First-principles data

| crystal | symmetry | functional | result |
|---|---|---|---|
| LaCuAl3 | I4mm | r²SCAN | average on-site IFC (La) 114 N/m; average on-site IFC (Cu) 107 N/m; average on-site IFC (Al) 104 N/m |
| perovskite SrHfS3 | Pnma | r²SCAN | average on-site IFC (Sr) 69 N/m; average on-site IFC (Hf) 170 N/m; average on-site IFC (S) 112 N/m |